Computed values

vacant O site in a stack of (010)-oriented monoclinic HfO2 between TiN(001) contacts with 7.5×10¹⁴ more O atoms per cm², distance to the outermost electrode plane 4.5 Å, interface 2, in HfO2 (monoclinic), coordination 4 Hf, sheet density 9.4×10¹³ cm⁻² / LAK (remark: one site in one model) / Bader electron transfer from the defect to the electrode: 0.79
Cl_O in the TiN(001)/a-Ta2O5/TiN(001) stack with 5.2 excess O per nm², at interface 1, 2.2 Å away from the last atomic plane of the electrode, bonded to 1×Ta and 1×Ti, 8.6×10¹³ cm⁻² / DFT (r2SCAN) (remark: one site in one model) / Bader electron transfer from the defect to the electrode: 0.39 / shortest interatomic distance from the Cl atom to a bonded neighbor, Ta: 2.360 Å / Bader effective charge of the Cl atom (negative = electrons gained): -0.62 e